Computed values

| crystal | case | theory | remark | energy relative to the polar Pca21 film [meV per formula unit] |
|---|---|---|---|---|
| Si-doped antipolar orthorhombic Pbca Hf0.5Zr0.5O2 with 6.25% of the cation sites occupied by Si | in-plane cell vectors of the polar phase's (111) plane scaled by 0% biaxial strain, own orientation of lowest energy, one special quasi-random Hf15Zr15Si2O64 cell | r2SCAN+rVV10 | not checked against measurements | 19.8 |
| polar orthorhombic (Pca21) HfO2 with Ca on 3.12% of the cation sites and compensating vacancies on 1.56% of the O sites | clamped to the polar phase's (111) plane at -2% biaxial strain, in its own lowest orientation, one quasi-random Hf31CaO63 cell | r2SCAN+rVV10 | not checked against measurements | 0.0 |
| charge-compensated Ba-doped HfO2, space group Pbcn (No. 60), 3.12% cation-site doping, 1.56% of O sites vacant | in-plane cell vectors of the polar phase's (001) plane scaled by -2% biaxial strain, own orientation of lowest energy, one special quasi-random Hf31BaO63 cell | GGA-PBEsol | not checked against measurements | 37.3 |
| Ce-substituted Pca2₁ HfO2, 6.25% of cation sites | in-plane cell vectors of the polar phase's (111) plane scaled by +1% biaxial strain, own orientation of lowest energy, one special quasi-random Hf30Ce2O64 cell | HSE06 on r2SCAN+rVV10 geometries | not checked against measurements | 0.0 |
| Hf0.5Zr0.5O2 with the tetragonal P42/nmc structure | in-plane cell vectors of the polar phase's (111) plane scaled by 0% biaxial strain, own orientation of lowest energy, one special quasi-random Hf16Zr16O64 cell | r2SCAN+rVV10 | this method missed its lab check | 54.5 |
| Si-doped antipolar orthorhombic Pbca HfO2 with 6.25% of the cation sites occupied by Si | in-plane cell vectors of the polar phase's (001) plane scaled by 0% biaxial strain, own orientation of lowest energy, one special quasi-random Hf30Si2O64 cell | r2SCAN+rVV10 | not checked against measurements | 26.5 |
| aluminum-doped tetragonal Hf0.5Zr0.5O2 (space group P42/nmc) with Al on 6.25% of its cation sites and compensating vacancies on 1.56% of its O sites | in-plane cell vectors of the polar phase's (111) plane scaled by +2% biaxial strain, own orientation of lowest energy, one special quasi-random Hf15Zr15Al2O63 cell | r²SCAN | the same calculation in r2SCAN+rVV10 missed its lab check; the tetragonal cell is distorted, and is tetragonal only on average | 5.3 |
| Ge-substituted Pca2₁ ZrO2, 6.25% of cation sites | in-plane cell vectors of the polar phase's (001) plane scaled by +2% biaxial strain, own orientation of lowest energy, one special quasi-random Zr30Ge2O64 cell | r2SCAN+rVV10 | not checked against measurements | -11.0 |
| non-polar Pbcn phase of HfO2 | coherent with the (001) plane of the polar phase at -2% biaxial strain, in its own most stable orientation | GGA-PBEsol | not checked against measurements | 27.8 |
| orthorhombic antipolar ZrO2 (space group No. 61, Pbca) containing aluminum on 6.25% of its cation sites and charge-balancing oxygen vacancies on 1.56% of its O sites | in-plane cell vectors of the polar phase's (001) plane scaled by -3% biaxial strain, own orientation of lowest energy, one special quasi-random Zr30Al2O63 cell | r2SCAN+rVV10 | not checked against measurements | -57.1 |
| antipolar orthorhombic (Pbca) ZrO2 with Y on 6.25% of the cation sites and Nb on 6.25% of the cation sites | clamped to the polar phase's (001) plane at -2% biaxial strain, in its own lowest orientation, one quasi-random Zr28Y2Nb2O64 cell | HSE06 on r2SCAN+rVV10 geometries | not checked against measurements | -30.7 |
| Ce-doped antipolar orthorhombic Pbca Hf0.5Zr0.5O2 with 6.25% of the cation sites occupied by Ce | in-plane cell vectors of the polar phase's (001) plane scaled by -3% biaxial strain, own orientation of lowest energy, one special quasi-random Hf15Zr15Ce2O64 cell | LDA | not checked against measurements | -85.6 |